Calculated properties

Task: estimate the rev-vdW-DF2 result for SiCl(ads) on W(110) (in-plane cell area 1.14 nm²) (remark: a forced packing, past saturation).
Answer: work function Φ at 12.3 nm⁻² 4.99 eV, average QTAIM (Bader) charge per adsorbate at 12.3 nm⁻² -0.12 e, work function Φ at 14.1 nm⁻² 4.37 eV and average QTAIM (Bader) charge per adsorbate at 14.1 nm⁻² -0.13 e

Task: estimate the transition-state theory on HSE06-D3(BJ)//r²SCAN+rVV10 result for the reaction Cl* + H* → HCl(g) (recombinative desorption) at neighbouring atoms of two dimers in one row (Si-Cl and Si-H) on otherwise clean Si(001) 2×1 surface with one Sn atom in the nearest equivalent outermost-layer site not bonded to the site (A = 2.36 nm² per surface cell) (remark: r2SCAN+rVV10 missed its lab check on barriers; a state with two lone dangling bonds may have a lower, spin-polarized form; the products lie above the transition state; the saddle may be that of another motion).
Answer: lg(k/s⁻¹) at 400 °C -2.6, lg(k/s⁻¹) at 600 °C 1.3, lg(k/s⁻¹) at 800 °C 3.9 and lg(k/s⁻¹) at 1000 °C 5.6

Task: estimate the PBE0-D3(BJ)//ωB97X-D3(BJ) result for the gas-phase dissociative ionization e⁻ + AsI → As⁺ + I + 2 e⁻ (remark: not checked against measurements; an atom's spin-orbit lowering may be too small).
Answer: 0 K thermochemical threshold energy 12.04 eV

Q: What does transition-state theory on r²SCAN+rVV10 give for the reaction H2(g) + Cl* → H* + HCl(g) (exchange with a surface group; the two bonds swap partners) at a surface Si atom on Si(001)-(2×1):Cl with a single Ge atom directly beneath the reaction site (A = 2.36 nm² per surface cell) (remark: not checked against measurements)?
A: The log rate (base 10, s⁻¹ per free site) with the gas at 1 Torr as the initial state, at 400 °C is -10.8, the log rate (base 10, s⁻¹ per free site) with the gas at 1 Torr as the initial state, at 600 °C is -7.3, the log rate (base 10, s⁻¹ per free site) with the gas at 1 Torr as the initial state, at 800 °C is -5.1 and the log rate (base 10, s⁻¹ per free site) with the gas at 1 Torr as the initial state, at 1000 °C is -3.6.